According to r2SCAN+rVV10, perovskite SrTiO3 with 4 Ca for Sr and 4 Hf for Ti in 8 formula units (one quasi-random cell, stress-free, space group P1, pseudocubic axes a ≤ b ≤ c) (remark: not checked against measurements; the perovskite cell's tilts and polarity may come from its cation order) has an average cation–anion–cation bond angle between linked octahedra of 156.3 degrees and a largest cell-angle deviation Δθ$_{max}$ from 90° of 0.5 degrees.